Calculated properties

GGA-PBE gives orthorhombic scandium iron carbide Sc3FeC4 (#71) a density of states within about 0.2 eV of the Fermi level of 0.377 states/eV per atom, a spin polarisation near the Fermi level of -5.37 % and a largest spin moment on one atom of 0.675 μB. RPBE predicts that monoclinic indium gold antimonide In2AuSb3 (#9) has a density of states within about 0.4 eV of the Fermi level of 0.492 states/eV per atom.